Simulation summary

* TaC (Fm-3m), Mn on C's site: optB86b-vdW on r2SCAN geometries (remark: not checked against measurements) solution energy of Mn relative to bulk Mn and diamond 4.78 eV
* Me-amd* + H₂O* → HMe-amd* + OH* on the Ru(101̄5) surface, HMe-amd: N,N'-dimethylacetamidine, Me-amd: N,N'-dimethylacetamidinate: rev-vdW-DF2 (remark: this method missed its lab check; no saddle, as the path falls straight to the products) energy of the highest point on the proposed path relative to the reactants adsorbed separately 0.36 eV
* (111) surface of platinum carrying 3.7 F per nm² on the terrace, etch step *PtF + *F → PtF2(g) (the Pt is an adatom, and takes F from the terrace), surface unit cell of 1.07 nm²: rev-vdW-DF2//r2SCAN+rVV10 (remark: not checked against measurements; its electronic state is in doubt; the product is barely a minimum) energy change of the surface reaction up to the adsorbed products, without desorption 0.22 eV
* Hf₀.₂₅Zr₀.₇₅O₂ in the polar orthorhombic Pca2_1 phase, mechanically free, single SQS configuration Zr₂₄Hf₈O₆₄, uniform polarization flip, spacer layers turn polar and polar layers turn into spacers: r2SCAN meta-GGA (remark: the same calculation in r2SCAN+rVV10 missed its lab check; another path to the same state is lower; real films switch at far lower fields) intrinsic coercive field from the maximum slope of the switching path, forward 13.8 MV/cm, intrinsic coercive field from the maximum slope of the switching path, backward 13.8 MV/cm
* polar orthorhombic (Pca21) Hf0.5Zr0.5O2 with Ca on 3.12% of the cation sites and compensating vacancies on 1.56% of the O sites, (111) film at -1% biaxial strain, one quasi-random Zr16Hf15CaO63 cell: r2SCAN+rVV10 average Bader charge of Ca 1.58 e, average Bader charge of Hf 2.72 e, average Bader charge of Zr 2.69 e, average Bader charge of O -1.36 e
* the gas-phase dissociative electron attachment e⁻ + RhCp(C2Me2) → Rh(C2Me2)⁻ + Cp, C2Me2: 2-butyne: PBE0-D3(BJ)//ωB97X-D3(BJ) (remark: not checked against measurements) 0 K thermochemical threshold energy 3.35 eV
* gas-phase dissociative ionization e⁻ + TeH(OMe) → Te(OMe) + H⁺ + 2 e⁻: ωB97M-V//ωB97X-D3(BJ) (remark: not checked against measurements) 0 K thermochemical threshold energy 16.04 eV
* (0001) surface of β-Si₃N₄ with NH₂ and NH coverages of 6.0 and 6.0 nm⁻², surface N atom (bonded to 2 H and Si, and to Nb of the adsorbate; donating an H bond to N; 0.1 Å above the adsorbate-free surface's top heavy atom) beside intact adsorbed NbCl5, adsorbate coverage of 0.67 per nm²: r2SCAN ΔSCF on r2SCAN+rVV10 geometries (remark: its lab check passed, but had no case like this) N 1s core-electron binding energy (CEBE) from the adsorbate-free substrate's vacuum level on a scale anchored to one measured line 402.71 eV, binding energy offset of the nitrogen 1s photoemission peak from the substrate's own peak 2.29 eV, N 1s BE shift from the substrate line (initial-state part only) 1.96 eV, screening component of the substrate-referenced nitrogen 1s binding-energy shift 0.33 eV
* isolated neutral K–K diatomic system, spin treatment: unrestricted, state: lowest found: scalar-relativistic r2SCAN ⟨S²⟩(R = 1.8 Å) 0.00, ⟨S²⟩(R = 2 Å) 0.00, ⟨S²⟩(R = 2.2 Å) 0.00, ⟨S²⟩(R = 2.4 Å) 0.00, ⟨S²⟩(R = 2.6 Å) 0.00, ⟨S²⟩(R = 2.8 Å) 0.00
* adsorbed SiHCl₃ on an isolated S-deficient MoS₂ monolayer, one out of every 16 upper-face S atoms being absent, molecular adsorbate, areal density 0.72 nm⁻²: r2SCAN+rVV10 sum of the net atomic Bader charges over the adsorbate -0.01 e, adsorption-induced change in vacuum level, ΔE_vac -0.23 eV
* Pca21-phase Hf₀.₅Zr₀.₅O₂ doped with 6.25% Al and 6.25% Y (cation-site basis) and containing 3.12% compensating O vacancies (O-site basis), 0 GPa, Hf₁₄Zr₁₄Al₂Y₂O₆₂ quasirandom supercell, single configuration: DFT (PBEsol) (remark: not checked against measurements; uncertain, as one strain is very soft) Hill average of the bulk modulus, KH 193 GPa, shear modulus G (VRH) 78 GPa
* SiClOH(ads) → SiOH(ads) + Cl(ads) on Si-terminated Mo₃Si(110): harmonic transition-state theory on optB88-vdW//rev-vdW-DF2 (remark: the same calculation in rev-vdW-DF2 missed its lab check on barriers) log₁₀ of the forward rate constant kf (s⁻¹) at 200 °C 9.8, log₁₀ of the forward rate constant kf (s⁻¹) at 300 °C 10.4, log₁₀ of the forward rate constant kf (s⁻¹) at 400 °C 10.9, lg(k_rev/s⁻¹) at 300 °C, site-normalised, unit coverages 10.7